r²SCAN+rVV10 and r²SCAN gives Ag<sub>2</sub>CdGeSe<sub>2</sub>Te<sub>2</sub> (C2) a ν of the strongest IR band of 260 cm^-1, a band strength A of the most intense IR absorption of 211 km/mol, a sum of IR intensities of 1034 km/mol and an ω<sub>LO</sub>,max of 270 cm^-1.
r2SCAN predicts that InBF4 (Pmn21) has a ν of the strongest IR band of 1042 cm^-1, a band strength A of the most intense IR absorption of 816 km/mol, a sum of IR intensities of 2653 km/mol and an ω<sub>LO</sub>,max of 1123 cm^-1.
r2SCAN gives Be3Al2Si6O18 (P6/mcc) a ν of the strongest IR band of 1204 cm^-1, a band strength A of the most intense IR absorption of 4800 km/mol, a sum of IR intensities of 24889 km/mol and an ω<sub>LO</sub>,max of 1296 cm^-1.
r²SCAN+U and HSE06 predicts that RbMnF<sub>4</sub>·H<sub>2</sub>O (C2/c) has a ν of the strongest IR band of 3586 cm^-1, a band strength A of the most intense IR absorption of 1206 km/mol, a sum of IR intensities of 4078 km/mol and an ω<sub>LO</sub>,max of 3621 cm^-1.
r²SCAN+rVV10 and r²SCAN gives RbNdS2 (R-3m) a ν of the strongest IR band of 169 cm^-1, a band strength A of the most intense IR absorption of 1217 km/mol, a sum of IR intensities of 1501 km/mol and an ω<sub>LO</sub>,max of 287 cm^-1.
r2SCAN gives silver metagermanate (P2<sub>1</sub>2<sub>1</sub>2<sub>1</sub>) a ν of the strongest IR band of 742 cm^-1, a band strength A of the most intense IR absorption of 408 km/mol, a sum of IR intensities of 2695 km/mol and an ω<sub>LO</sub>,max of 815 cm^-1.
r²SCAN+U and HSE06 gives CoF<sub>5</sub>Ga (C2/c) a ν of the strongest IR band of 593 cm^-1, a band strength A of the most intense IR absorption of 439 km/mol, a sum of IR intensities of 1817 km/mol and an ω<sub>LO</sub>,max of 701 cm^-1.
r2SCAN predicts that H<sub>4</sub>Na<sub>2</sub>O<sub>7</sub>Te<sub>2</sub> (P-1) has a ν of the strongest IR band of 3387 cm^-1, a band strength A of the most intense IR absorption of 3623 km/mol, a sum of IR intensities of 12747 km/mol and an ω<sub>LO</sub>,max of 3445 cm^-1.
r2SCAN gives orthorhombic strontium hydride a ν of the strongest IR band of 571 cm^-1, a band strength A of the most intense IR absorption of 1577 km/mol, a sum of IR intensities of 5976 km/mol and an ω<sub>LO</sub>,max of 1118 cm^-1.
r2SCAN predicts that sulvanite-type copper niobium selenide has a ν of the strongest IR band of 316 cm^-1, a band strength A of the most intense IR absorption of 215 km/mol, a sum of IR intensities of 234 km/mol and an ω<sub>LO</sub>,max of 320 cm^-1.
r2SCAN predicts that CaO<sub>6</sub>PtY<sub>2</sub> (P2<sub>1</sub>/c) has a ν of the strongest IR band of 525 cm^-1, a band strength A of the most intense IR absorption of 879 km/mol, a sum of IR intensities of 7442 km/mol and an ω<sub>LO</sub>,max of 697 cm^-1.
r2SCAN predicts that B<sub>2</sub>Ba<sub>2</sub>CaS<sub>6</sub> (C2/m) has a ν of the strongest IR band of 839 cm^-1, a band strength A of the most intense IR absorption of 2117 km/mol, a sum of IR intensities of 5876 km/mol and an ω<sub>LO</sub>,max of 888 cm^-1.
r²SCAN and PBEsol+U gives higher manganese silicide Mn<sub>4</sub>Si<sub>7</sub> a ν of the strongest IR band of 445 cm^-1, a band strength A of the most intense IR absorption of 5581 km/mol, a sum of IR intensities of 21562 km/mol and an ω<sub>LO</sub>,max of 543 cm^-1.
r2SCAN predicts that vanadium pentoxide (Cc) has a ν of the strongest IR band of 729 cm^-1, a band strength A of the most intense IR absorption of 2328 km/mol, a sum of IR intensities of 15052 km/mol and an ω<sub>LO</sub>,max of 1082 cm^-1.
r²SCAN and HSE06 predicts that AgCuF3 (C2/c) has a ν of the strongest IR band of 474 cm^-1, a band strength A of the most intense IR absorption of 214 km/mol, a sum of IR intensities of 974 km/mol and an ω<sub>LO</sub>,max of 562 cm^-1.
r²SCAN+rVV10 and r²SCAN predicts that Bi<sub>2</sub>OSe<sub>2</sub> (Cmc2<sub>1</sub>) has a ν of the strongest IR band of 289 cm^-1, a band strength A of the most intense IR absorption of 1263 km/mol, a sum of IR intensities of 5077 km/mol and an ω<sub>LO</sub>,max of 483 cm^-1.
r2SCAN gives Al<sub>2</sub>O<sub>5</sub>Sn (Cmcm) a ν of the strongest IR band of 566 cm^-1, a band strength A of the most intense IR absorption of 1564 km/mol, a sum of IR intensities of 6122 km/mol and an ω<sub>LO</sub>,max of 917 cm^-1.
r2SCAN predicts that H<sub>12</sub>Li<sub>4</sub>N<sub>6</sub>Zn (C222<sub>1</sub>) has a ν of the strongest IR band of 412 cm^-1, a band strength A of the most intense IR absorption of 675 km/mol, a sum of IR intensities of 5227 km/mol and an ω<sub>LO</sub>,max of 3508 cm^-1.
r2SCAN predicts that ClO<sub>4</sub>Sb<sub>3</sub> (P2/c) has a ν of the strongest IR band of 534 cm^-1, a band strength A of the most intense IR absorption of 1458 km/mol, a sum of IR intensities of 7242 km/mol and an ω<sub>LO</sub>,max of 770 cm^-1.
r2SCAN gives beta-aluminum titanate a ν of the strongest IR band of 578 cm^-1, a band strength A of the most intense IR absorption of 2301 km/mol, a sum of IR intensities of 8660 km/mol and an ω<sub>LO</sub>,max of 957 cm^-1.
r²SCAN+U and HSE06 gives molybdenum trifluoride (R-3c) a ν of the strongest IR band of 478 cm^-1, a band strength A of the most intense IR absorption of 809 km/mol, a sum of IR intensities of 1429 km/mol and an ω<sub>LO</sub>,max of 633 cm^-1.
r²SCAN+U and HSE06 gives kieserite-type NiSeO<sub>4</sub>·H<sub>2</sub>O a ν of the strongest IR band of 3217 cm^-1, a band strength A of the most intense IR absorption of 3031 km/mol, a sum of IR intensities of 7318 km/mol and an ω<sub>LO</sub>,max of 3300 cm^-1.
r²SCAN+rVV10 and r²SCAN gives SrLa2Se4 (I-42d) a ν of the strongest IR band of 124 cm^-1, a band strength A of the most intense IR absorption of 559 km/mol, a sum of IR intensities of 2036 km/mol and an ω<sub>LO</sub>,max of 210 cm^-1.
r2SCAN predicts that α-rubidium oxalate has a ν of the strongest IR band of 1580 cm^-1, a band strength A of the most intense IR absorption of 1152 km/mol, a sum of IR intensities of 3200 km/mol and an ω<sub>LO</sub>,max of 1640 cm^-1.